DFT results

Task: estimate the rev-vdW-DF2 result for Bi at the Nb position in niobium monosulfide [P3m1] (substituted fraction x = 1/18) (remark: doubtful: it includes the strain energy of another functional's geometry).
Answer: ΔE_sub 4.5 eV

Q: What does rVV10 give for vanadium at the Cr position in chromyl fluoride [P21/c] (substituted fraction x = 1/8) (remark: doubtful: this method may have relaxed the cell to another structure than the given one)?
A: The ΔE_sub is -0.3 eV.

Q: What does optB86b-vdW give for Te at the Sb position in LaZnSbS [R-3m] (substituted fraction x = 1/8) (remark: doubtful: it includes the strain energy of another functional's geometry)?
A: The ΔE_sub is -0.4 eV.

Task: estimate the r²SCAN result for Ge at the P position (site 3 of 3) in InAl3P3As [Pmm2] (substituted fraction x = 1/12).
Answer: ΔE_sub 2.5 eV

Task: estimate the SevenNet-l3i5 (machine-learned potential) result for La at the Sr position in SrSnSeTe [Pmm2] (substituted fraction x = 1/8).
Answer: ΔE_sub -0.2 eV

Q: What does r²SCAN+SOC give for Ti at the Nb position (site 1 of 2) in NbRh [P2/m] (substituted fraction x = 1/12) (remark: doubtful: it includes the strain energy of another functional's geometry)?
A: The ΔE_sub is -0.8 eV.

Q: What does GGA-PBEsol give for Rh substituting for Ir in L12 TaIr3 [Pm-3m] (1 in 24)?
A: The ΔE_sub is 0.1 eV.

Task: estimate the rVV10 result for Sb at the Te position (site 4 of 4) in TiGeTe4 [Cmc21] (substituted fraction x = 1/24).
Answer: ΔE_sub 0.5 eV

Q: What does LDA give for Zn at the Ga position (site 6 of 6) in Ga6NP2As3 [Pm] (substituted fraction x = 1/12)?
A: The ΔE_sub is 0.7 eV.

Q: What does r²SCAN give for Cd at the Na position in Na2AgP [Cmcm] (substituted fraction x = 1/16)?
A: The ΔE_sub is 1.4 eV.

Task: estimate the TM result for Ce substituting for Sr (4-fold site) in SrHfO3 [Cmcm] (1 in 8) (remark: doubtful: it includes the strain energy of another functional's geometry).
Answer: ΔE_sub 1.2 eV

Q: What does PET-MAD-S 1.6+D3(BJ) (machine-learned potential) give for Y at the Sn position in L12 Pd3Sn (substituted fraction x = 1/8)?
A: The ΔE_sub is -1.5 eV.

Q: What does HSE06 give for Ir substituting for Co in TaNbCo [Fmmm] (1 in 12)?
A: The ΔE_sub is -1.5 eV.

Q: What does GGA-PBEsol give for N at the O position in Ca4OCl6 [P63mc] (substituted fraction x = 1/4)?
A: The ΔE_sub is 6.0 eV.

Q: What does HSE06 give for Zn at the Al position (next to 11 Al and 1 Ge) in Al8Ge [I4/mmm] (substituted fraction x = 1/24) (remark: doubtful: it includes the strain energy of another functional's geometry)?
A: The ΔE_sub is 0.1 eV.

Q: What does GGA-PBEsol give for Ir at the Co position (next to 8 Co) in Co3Ga [Fm-3m] (substituted fraction x = 1/24)?
A: The ΔE_sub is 0.4 eV.

Task: estimate the MS1 result for Cu at the Ni position in HfNiP [P-6m2] (substituted fraction x = 1/12) (remark: doubtful: it includes the strain energy of another functional's geometry).
Answer: ΔE_sub 0.9 eV

Task: estimate the PET-OMat-S (machine-learned potential) result for S at the Sb position (site 2 of 4) in CdGa4Sb4Se [Cm] (substituted fraction x = 1/12).
Answer: ΔE_sub -0.3 eV

Q: What does LDA give for Zn substituting for Mg (site 1 of 3) in Ca6Mg5Al [C2/m] (1 in 10) (remark: doubtful: it includes the strain energy of another functional's geometry)?
A: The ΔE_sub is 0.0 eV.

Q: What does r²SCAN+SOC give for Ru substituting for Pd in L12 PdCu3 [Pm-3m] (1 in 8) (remark: doubtful: it includes the strain energy of another functional's geometry)?
A: The ΔE_sub is 1.8 eV.

Q: What does r²SCAN+SOC give for Ti at the Ta position (next to 10 Co and 2 Rh) in Ta3RhCo8 [P2/m] (substituted fraction x = 1/6) (remark: doubtful: it includes the strain energy of another functional's geometry)?
A: The ΔE_sub is -0.2 eV.

Task: estimate the MACE-MPA-0 (machine-learned potential) result for Sb at the W position in WMoSe2Te2 [P-3m1] (substituted fraction x = 1/6) (remark: doubtful: it includes the strain energy of another functional's geometry).
Answer: ΔE_sub 2.8 eV

Task: estimate the GGA-PBEsol result for O substituting for Cl (site 1 of 2) in Cs4AuHCl2 [P2/m] (1 in 8).
Answer: ΔE_sub 3.0 eV

Task: estimate the OFR2 result for Sc at the Ta position (site 2 of 2) in TaSi2C3 [Cm] (substituted fraction x = 1/6) (remark: doubtful: it includes the strain energy of another functional's geometry).
Answer: ΔE_sub -1.2 eV